Computed values

## Ba3V2O8 [R-3m], -1% biaxial strain in the (0001) plane
SCAN+rVV10 results
theoretical band gap: 4.3 eV
experiment: unstrained Ba3V2O8 (rhombohedral, R-3m): optical gap 4.0 eV (fundamental absorption boundary, optical absorption)

## orthorhombic HfZrV₆Ge₄ [Amm2, #38], +2.4% biaxial strain in the (001) plane, other dimensions held
HSE results
theoretical band gap: 0.0 eV

## ScPtAuCu [Pmmm], on the lattice of ScPtNiCu
PBEsol+SOC results
theoretical band gap: 0.0 eV

## Ag5Au2 [C2/m], -2% biaxial strain in the (100) plane
WC results
theoretical band gap: 0.0 eV

## Na4AgI5 [R-3m]
GW (G₀W₀@r2SCAN) results
theoretical band gap: 4.4 eV

## tetragonal CaAg₆Ge₂ [P4/mmm, #123], on the lattice of CaAg6Sn2
HSE results
theoretical band gap: 0.0 eV

## monoclinic NaSr₂Fe₂N₃ [C2/c, #15], -1.5% uniaxial strain along [100]
GGA-PBEsol results
theoretical band gap: 0.2 eV

## rhombohedral Sb₃AsS₃ [R-3m, #166], +1.5% biaxial strain in the (0001) plane
DFT-LDA results
theoretical band gap: 0.0 eV